[B3LYP-D4/C-PCM with no outer waters] [Ni(NH3)4(H2O)2]2+ in water, triplet state, octahedral geometry: harmonic frequency of the highest-energy normal mode = 3833 cm-1
[PBEsol in Quantum ESPRESSO on r²SCAN+rVV10 geometries] wurtzite GaN(0001) film sandwiched between Ta-terminated TaN(111) electrodes under short-circuit conditions, 8 cation planes across the film, misfit taken up by straining the rock-salt TaN, single-domain configuration (remark: the same calculation in HSE06 missed its lab check; an interface reacted; a band edge is near the Fermi level in r2SCAN+rVV10, so carriers may spill into the film; in GaN, electron barriers came out too high and hole barriers too low): electron Schottky barrier height with polarization pointing away from the interface = 0.35 eV, electron Schottky barrier height with polarization pointing toward the interface = -0.12 eV, Φp (P pointing away from the interface) = 1.60 eV, p-type SBH (polarization into the interface) = 2.07 eV
[HSE06+D3(BJ)//r²SCAN+rVV10] a single Co adatom on bare AlN(10-10) (remark: the same calculation in r2SCAN+rVV10 missed its lab check on metal adatoms; functionals disagree on its spin): adatom adsorption energy, E_ads = E(slab+atom) − E(slab) − E(atom) = -2.346 eV
[r²SCAN ΔSCF] amorphous indium gallium zinc oxide with an atomic ratio of In:Ga:Zn = 3:1:2, O atom (of a hydroxyl; neighbours In at 2.20 Å (which has 6 O), In at 2.23 Å (6 O), In at 2.27 Å (5 O); H at 0.999 Å; 1.0 Å from the defect) at interstitial H (charge +1; as a hydroxyl; nearest metals In at 2.6 Å, In at 2.6 Å, In at 2.7 Å, Ga at 2.8 Å and Ga at 2.9 Å) (remark: a learned potential made the glass; without the cell's charged background, about 0.2 eV higher per unit of positive charge): EB(O 1s) − ⟨EB(O 1s, defect-free film)⟩ = 1.34 eV
[rev-vdW-DF2//r²SCAN+rVV10] β-Si3N4(0001) with surface densities of 6.0 NH2/nm² and 6.0 NH/nm², etch step (*N)2(*NH)Si(NH2) + HF(g) → (*N)2(*NH)SiF + NH3(g) (HF replacing NH2, with a neighbouring group of the surface as the proton's relay), 1.50 nm² surface cell (remark: r2SCAN+rVV10 missed its lab check on barriers; a higher saddle may lie on the way; the saddle covers only a later part of the step): activation barrier relative to the adsorbed state = 1.57 eV, relative energy of the transition state, with the separated reactants as zero = 0.84 eV
[LAK on r²SCAN geometries] amorphous indium gallium zinc oxide with an atomic ratio of In:Ga:Zn = 10:1:1, O atom (bonded to 3 In and 1 Zn; 3.19 Å from the defect) at an O vacancy (charge 0; the missing O was bonded to 3 In; nearest metals In at 2.0 Å, In at 2.1 Å, In at 2.3 Å, In at 2.9 Å and Zn at 3.2 Å) (remark: such values missed their lab check; a learned potential made the glass; it may ionize in a larger cell): ¹⁷O quadrupolar coupling constant C_Q = 1.51 MHz
[r²SCAN+rVV10] amorphous phosphosilicate with a 1:8 phosphorus-to-silicon atom ratio (represented by Si32P4O74), reaction P=O + HF → P(F)-OH of one molecule with one P=O bond, at one 1.45 Å bond picked for a low product, with the attacked P bonded to 4 O, and the double bond's O to 1 P, at the transition state (remark: the glass is a bond-switching model): Bader atomic charge Q of the attacked phosphorus centre = 3.77 e, Bader net atomic charge q(O) of the double-bond oxygen = -1.43 e, net Bader charge on the reacting molecule's F = -0.78 e, partial charge (Bader) on the transferred H = 0.68 e
[HISS] vacant O site in amorphous In–Zn oxide (In:Zn = 2:1), 168-atom model no. 8 (remark: a learned potential made the glass; not checked against measurements; the highest saddle's energy is only estimated; corrected for the glass's own relaxation): Em (long-range, from the deepest site), q = +2 = 1.45 eV
[HSE06 on r²SCAN+rVV10 geometries] Lu/Ta co-doped tetragonal Hf0.5Zr0.5O2 (P42/nmc) with 6.25% Lu and 6.25% Ta on the cation sites, zero external stress, random alloy modelled by one Hf14Zr14Lu2Ta2O64 SQS (remark: not checked against measurements): highest occupied level relative to that of the polar Pca2_1 phase, aligned at the anions = -0.12 eV, CBM relative to the polar Pca21 phase's CBM, anion-aligned = 0.03 eV
[r2SCAN] NiSi (Pnma), interstitial F, most stable site, F next to 1 Si and 2 Ni, host Si displaced off the lattice sites: F Bader charge = -0.91 e, fluorine atomic volume V from Bader partitioning = 8.9 Å³
[ωB97M-V/SMD//B3LYP-D4 with no outer waters] aqueous [LaF2(H2O)6]⁺, dodecahedral, singlet: highest occupied MO energy = -11.700 eV, energy of the lowest unoccupied molecular orbital (which may be diffuse) = 0.305 eV, solvation free energy (continuum model) = -523.4 kJ/mol, dipole moment relative to the centre of mass = 22.26 D
[rev-vdW-DF2 on r²SCAN+rVV10 geometries] hydrogenated amorphous silicon carbide (SiC:H) with 42% H (modelled as Si40C44H60), reaction Si-Si + HF → Si-F + H-Si of one molecule with one Si-Si bond, at one 2.4 Å bond picked as typical, with the attacked Si bonded to 1 H, 1 C and 2 Si, and the leaving Si to 3 C and 1 Si at angles of 89°, 111° and 119° to the bond (remark: the same calculation in r2SCAN+rVV10 missed its lab check on reaction energies; the glass is a bond-switching model): energy of the product minus that of the free molecule plus the empty glass = -0.12 eV
[HSE06] AlZr3N (Cmcm), crystal structure from r2SCAN, cell edges a, c, b in order of increasing length: ballistic-limit conductance per cross-sectional area, current crossing the (001) plane = 0.388 ×10¹⁵ S/m², ballistic-limit conductance per cross-sectional area, current crossing the (100) plane = 0.703 ×10¹⁵ S/m², ballistic-limit conductance per cross-sectional area, current crossing the (010) plane = 0.206 ×10¹⁵ S/m², ballistic-limit conductance per cross-sectional area, current crossing the (110) plane = 0.677 ×10¹⁵ S/m², ballistic-limit conductance per cross-sectional area, current crossing the (101) plane = 0.672 ×10¹⁵ S/m², ballistic-limit conductance per cross-sectional area, current crossing the (011) plane = 0.343 ×10¹⁵ S/m²
[RPBE on r²SCAN geometries] CuAl2 (I4/mcm), Cr migration by the vacancy mechanism, on Al's site, paired with a vacancy of Al (remark: not checked against measurements): solute–vacancy binding enthalpy at 0 K (positive when the pair is bound) = 0.42 eV
[HSE06] substitutional N on the O site in amorphous In-Zn-O (In:Zn = 1:1), nearest neighbors of the original O atom: Zn (1.96 Å), In (2.09 Å), In (2.14 Å), Zn (2.22 Å) (remark: a learned potential made the glass; not checked against measurements, and a related check on crystals missed; one site in one model; includes a lasting rearrangement of the glass): (+/−) defect level above the top of the valence band = 1.85 eV
[transition-state theory on optB88-vdW//r²SCAN+rVV10 (no better than guessing on published processes)] bare Mo(110) versus 4H-SiC(0001), with one OH on each top Si atom, initial uptake of MoCl5 after the inhibitor (dimethylamino)trimethylsilane (100 Pa; a layer with a one-molecule gap in each cell wherever it stays), precursor at 10 Pa (remark: r2SCAN+rVV10 missed its lab check on sticking probabilities; first steps on ideal surfaces, not a film's selectivity; this approach missed its lab check on selectivity; uptake on Mo(110) may be too high; uptake on hydroxylated SiC may be too high): log10 of the uptake rate on Mo(110) over that on hydroxylated SiC at 250 °C = 7.3, log10 of the uptake rate on Mo(110) over that on hydroxylated SiC at 400 °C = 7.1, log10 of the uptake rate on Mo(110) over that on hydroxylated SiC at 550 °C = 6.9
[LAK on r²SCAN geometries] amorphous InGaZnO4 generated with a cooling rate of 3 K/ps, O atom (bonded to 1 In, 1 Ga and 2 Zn at 1.88 to 2.27 Å), pristine, quenched model 8 (remark: such values missed their lab check; a learned potential made the glass; the sign means little, as η is near 1): ¹⁷O quadrupolar coupling constant C_Q = 3.58 MHz
[RPBE-D3//r²SCAN+rVV10] NH3 adsorbed on an amorphous Al2O3 surface carrying 7.2 F per nm², coverage 0.90 × 10¹⁴ cm⁻², molecular state (remark: not checked against measurements; one small patch, and a learned potential made the glass; the surface is metastable, as it has a lower form; a bond of the surface opens): ΔE_ads (negative means binding) = -1.65 eV
[r2SCAN] wurtzite GaN, B_{Ga}–F_{N} complex, charge +2, atom: B with 3 N at 1.52 to 1.53 Å, part of the defect: ground-state Bader charge of B = 2.20 e
[ωB97M-V//ωB97X-D3(BJ)] gas-phase elimination of an atomic oxygen anion from Hf(O)H⁻ to leave HfH (remark: not checked against measurements): ΔE of dissociation at 0 K = 7.63 eV
[RPBE//rev-vdW-DF2] Ru(10-11) slab with a CH3 adsorbate layer, surface cell area 0.93 nm²: coverage-averaged adsorption energy at 1.1/nm², per adsorbate, negative when stable = -1.96 eV, coverage-averaged adsorption energy at 3.2/nm², per adsorbate, negative when stable = -1.92 eV, coverage-averaged adsorption energy at 5.4/nm², per adsorbate, negative when stable = -1.74 eV, coverage-averaged adsorption energy at 7.6/nm², per adsorbate, negative when stable = -1.57 eV, coverage-averaged adsorption energy at 8.6/nm², per adsorbate, negative when stable = -1.44 eV, coverage-averaged adsorption energy at 9.7/nm², per adsorbate, negative when stable = -1.38 eV
[r²SCAN+rVV10] GaMe2(OiPr) adsorbed on bare Cu(111), coverage 0.67 per nm², intact: shortest Ga_ads–Cu_surf bond distance = 2.61 angstrom, shortest O_ads–Cu_surf bond distance = 1.96 angstrom, largest adsorption-induced change in Ga-O bond length = 0.162 angstrom, largest adsorption-induced change in Ga-C bond length = 0.038 angstrom, largest adsorption-induced change in C-O bond length = 0.010 angstrom
[PBEsol] Hf0.5Zr0.5O2 in space group Pca2₁ (No. 29), no applied stress, one quasirandom Hf16Zr16O64 supercell, single-domain homogeneous reversal by way of the T phase (P4_2/nmc) (remark: the same calculation in r2SCAN+rVV10 missed its lab check; real films switch at far lower fields): intrinsic coercive field from max. dE/dP along the path, forward switching = 14.3 MV/cm, theoretical intrinsic coercivity from the steepest slope of the polarization-reversal path, backward = 14.3 MV/cm
[r²SCAN + Boltzmann transport with a constant mean free path] Rh2YSi (P6_3/mmc), r²SCAN geometry (remark: not checked against measurements): transverse orbital magnetoresistance Δρ/ρ at Bλ = 100 T nm (averaged over three axes) = 5.9 %, transverse orbital magnetoresistance Δρ/ρ at Bλ = 1000 T nm (averaged over three axes) = 93 %, longitudinal orbital MR ratio [ρ(B) − ρ(0)]/ρ(0) at Bℓ = 100 T nm, three-axis mean = 3.0 %, longitudinal orbital MR ratio [ρ(B) − ρ(0)]/ρ(0) at Bℓ = 1000 T nm, three-axis mean = 29 %
[r²SCAN+rVV10] non-polar Pbcn phase of HfO2, epitaxially strained to the (011) plane of the polar phase at +2% biaxial strain, in its own lowest-energy orientation (remark: not checked against measurements): energy above the polar Pca2_1 film = 85.6 meV per formula unit
[r²SCAN+rVV10] Pca21-phase HfO2 with Si on 6.25% of cation sites, the Si dopants taking adjacent cation planes normal to the polar phase's c axis in succession, no external stress, supercell composition Hf30Si2O64: V/N_cation = 33.09 Å³, mean polar displacement of the anions from their fluorite sites = 0.242 angstrom
[rev-vdW-DF2] Al(N(CH3)2)Cl2/Al3Ti(110) (Al-terminated) (remark: this method missed its lab check on binding energies): ΔG of adsorption at 200 °C and a pressure of 10 Pa, harmonic adsorbate model = -1.06 eV, ΔG of adsorption at 300 °C and a pressure of 10 Pa, harmonic adsorbate model = -0.77 eV, ΔG of adsorption at 400 °C and a pressure of 10 Pa, harmonic adsorbate model = -0.49 eV
[r²SCAN+rVV10] bare W(110) surface, full inhibitor layer of butanoic acid (bound by nPrCOOH → C4H7O* + O* + ½ H2), 4.0 molecules per nm² in a 1.48 nm² surface cell (remark: the first product reacted further): mean d(C-W) of the bonds to the surface = 2.29 angstrom, mean d(O-W) of the bonds to the surface = 2.17 angstrom, average total Bader charge of the largest chemisorbed fragment of a molecule = -1.16 e, shift in the slab cell's dipole moment on inhibitor coverage, relative to the uninhibited surface (positive end towards vacuum counted as positive) = 0.85 e Å
[HSE06] Ge4Se3S (P-1), Cr_{i}, chemically ordered alloy (remark: a lower state may be missing; less sure for a partly filled d or f shell; a less sure level; this method missed its lab check): (+/0) defect level above the top of the valence band = 0.97 eV, (+/0) defect level below the bottom of the conduction band = 0.50 eV
[RPBE//rev-vdW-DF2] reaction N(CH3)2* + HI* → HN(CH3)2* + I* on Mo(110) (remark: not checked against measurements): reaction energy for separately adsorbed reactants and products = -1.89 eV
[HISS] O dangling bond (backed by one Si) with added H near the interface of SiO2 on the polar faces of 4H-SiC, 3.3 Å into a-SiO2 from interface 1, SiO2/4H-SiC(0001) (Si face) (remark: one site in one model; shallow levels aren't counted; a lower structure may be missing): equilibrium defect charge for any Fermi-level position in the band gap of 4H-SiC = 0.00 e
[HISS] an O vacancy near the interface of amorphous HfO2 on amorphous InGa3Zn2O8, 2.5 Å into the amorphous InGa3Zn2O8 from interface 1 (remark: one site in one model; one charge is only metastable; the glass itself may hold the carrier; includes a wider rearrangement of the stack; a lower structure may be missing; the same calculation in HSE06 missed its lab check): Et − Ev (+2/+1), a-InGa3Zn2O8 = 3.94 eV